When V₂Pd₂GeSi in Pmc2₁, No. 26 (lattice fixed to that of Ta₂Pd₂GeSi) is calculated with PET-OMat-S (machine-learned potential), the Voigt–Reuss–Hill shear modulus is 44.92 GPa, the polycrystalline Young's modulus (Hill) is 119.4 GPa, the Poisson's ratio from the Hill-averaged bulk and shear moduli is 0.329, the aggregate compressional wave velocity V_P is 4.896 km/s, the S-wave velocity of the polycrystalline material is 2.470 km/s and the Debye temperature from elastic constants is 329.9 K.